Computed values

Within optB88-vdW//rev-vdW-DF2, the reaction Mo((CH3)3CN)2Cl2(g) + CH3CH(CH3)OH(g) → Mo(s) + 2 CH3C(CH2)CH3(g) + CH3C(CH3)O(g) + H2(g) + N2(g) + 2 HCl(g) (remark: this method missed its lab check, putting depositions too far uphill) is found to have an electronic reaction energy of 3.80 eV, a reaction free energy with each gas at 1 bar (200 °C) of -0.41 eV, a reaction free energy with each gas at 1 bar (300 °C) of -1.15 eV and a reaction free energy with each gas at 1 bar (400 °C) of -1.89 eV. Within r2SCAN+rVV10//rev-vdW-DF2, the reaction Ru(acac)2(CO)2(g) + 8 O2(g) → Ru(s) + 10 CO2(g) + 2 CO(g) + 7 H2(g) (acac: acetylacetonate) (remark: this method missed its lab check, putting depositions too far uphill) is found to have an electronic reaction energy of -26.56 eV, a reaction free energy with each gas at 1 bar (200 °C) of -33.80 eV, a reaction free energy with each gas at 1 bar (300 °C) of -35.04 eV and a reaction free energy with each gas at 1 bar (400 °C) of -36.29 eV.